compound	theory	remark	minimum energy thermochemically required for the reaction at 0 K [eV]
gas-phase ion-pair formation e⁻ + BHMeCl → BHCl⁺ + CH3⁻ + e⁻	B2GP-PLYP-D3(BJ)//ωB97X-D3(BJ)	not checked against measurements	12.00
the gas-phase dissociative ionization e⁻ + Mg(NEt2)(OH) → Mg(NEt2)⁺ (rearranged) + OH + 2 e⁻	ωB97M-V//ωB97X-D3(BJ)	not checked against measurements	11.24
electron-impact ion-pair formation from gas-phase HfCl2I giving HfCl2⁺ and I⁻	ωB97M-V//ωB97X-D3(BJ)	not checked against measurements	8.16
the gas-phase ion-pair formation e⁻ + SiMe2Cl2 → SiMe2Cl⁺ + Cl⁻ + e⁻	CCSD(T)//ωB97X-D3(BJ)	not checked against measurements	8.14